- GeNbSi3W (Pm): PBEsol formation energy -0.43 eV per atom